revPBE predicts that RuFeCTe [Pmn21, orthorhombic] (remark: doubtful: it includes the strain energy of another functional's geometry) has a ΔH_f of 0.50 eV atom⁻¹.
PBE+U gives EuPd2Al3 [P6/mmm] a ΔH_f of -0.73 eV atom⁻¹.
DFT (r2SCAN) predicts that NaBiS2 [R-3m, rhombohedral] has a ΔH_f of -0.90 eV atom⁻¹.
MS2 predicts that cubic perovskite BaMoO3 [Pm-3m] has a ΔH_f of -2.55 eV atom⁻¹. Experiment gives it a formation enthalpy of -1234 kJ/mol.
MACE-MPA-0 (machine-learned potential) predicts that In2Ga2PAs3 [R3m] has a ΔH_f of -0.26 eV atom⁻¹.
PW91 gives GaAlNAs [P3m1, trigonal] a ΔH_f of -0.34 eV atom⁻¹.
SevenNet-0 (machine-learned potential) gives SnGeSiSe6 [P2, monoclinic] a ΔH_f of -0.14 eV atom⁻¹.
DFT-PBEsol gives La2O3 [P6/mmm, hexagonal] (initial space group P-62m) a ΔH_f of -3.23 eV atom⁻¹. In experiments on La2O3 (A-type hexagonal, P-3m1), the formation enthalpy is -1790 kJ/mol (298 K).
DFT-PBEsol predicts that SiHfCN [P4/mmm] has a ΔH_f of -0.34 eV atom⁻¹.
MACE-MPA-0 (machine-learned potential) predicts that RbNdTe2 [R-3m, rhombohedral] has a ΔH_f of -1.44 eV atom⁻¹.
RPBE gives HfSc3 [P-6m2] a ΔH_f of 0.01 eV atom⁻¹.
r²SCAN+rVV10 gives Al3P2Sb [P3m1, trigonal] (remark: doubtful: it includes the strain energy of another functional's geometry) a ΔH_f of -0.48 eV atom⁻¹.
WC predicts that Ti2MnSn [Fm-3m, cubic] (remark: doubtful: it includes the strain energy of another functional's geometry) has a ΔH_f of -0.10 eV atom⁻¹.
MACE-MPA-0 (machine-learned potential) gives AlInGa2O6 [P-3m1, trigonal] a ΔH_f of -2.12 eV atom⁻¹.
DFT (r2SCAN) gives NaLiCu2S2 [Immm] a ΔH_f of -0.75 eV atom⁻¹.
DFT-PBE gives ScPb2BiO6 [Fm-3m] a ΔH_f of -1.57 eV atom⁻¹.
PBE+D3 predicts that Bi2Sr2CdCu2O8 [I4/mmm, tetragonal] (remark: doubtful: it includes the strain energy of another functional's geometry) has a ΔH_f of -1.38 eV atom⁻¹.
DFT-PBE predicts that TiC [P63mc, hexagonal] (remark: doubtful: it includes the strain energy of another functional's geometry) has a ΔH_f of -0.48 eV atom⁻¹. Measurements on TiC (NaCl type, Fm-3m) find a formation enthalpy of -185 kJ/mol (298 K).
DFT-PBEsol predicts that In2NAs [P3m1, trigonal] has a ΔH_f of 0.12 eV atom⁻¹.
DFT (r2SCAN) gives Ba2ZrSnO6 [P4/mmm, tetragonal] a ΔH_f of -3.09 eV atom⁻¹.
DFT (r2SCAN) gives LaTaO4 [P-4m2, tetragonal] a ΔH_f of -3.20 eV atom⁻¹.
optB88-vdW predicts that AuHg3 [Pm-3n] has a ΔH_f of -0.02 eV atom⁻¹.
PET-OMAD-S (machine-learned potential) predicts that L12 Au3Ag [Pm-3m] has a ΔH_f of -0.04 eV atom⁻¹.
PBE+U gives AgFe6VO12 [P-1, triclinic] a ΔH_f of -1.57 eV atom⁻¹.
PET-OMat-S (machine-learned potential) predicts that Li3Cu3PAs [P3m1, trigonal] has a ΔH_f of -0.36 eV atom⁻¹.
MACE-MPA-0 (machine-learned potential) predicts that SnHfO4 [Pmn21] has a ΔH_f of -2.76 eV atom⁻¹.
PET-OMat-S (machine-learned potential) gives GaAl2BN4 [Aem2] a ΔH_f of -1.00 eV atom⁻¹.
MACE-MPA-0 (machine-learned potential) gives a sheet of MoTeSe a ΔH_f of -0.49 eV atom⁻¹.
DFT-PBE gives CaHfPt2 [Amm2] (remark: doubtful: it includes the strain energy of another functional's geometry) a ΔH_f of -0.82 eV atom⁻¹.
DFT (LDA) predicts that B2 VRu [Pm-3m, cubic] has a ΔH_f of -0.22 eV atom⁻¹.
SevenNet-0 (machine-learned potential) predicts that LiLaSn2O6 [I-42m, tetragonal] has a ΔH_f of -2.09 eV atom⁻¹.
SevenNet-l3i5 (machine-learned potential) predicts that Na2KS3 [Amm2, orthorhombic] has a ΔH_f of -0.87 eV atom⁻¹.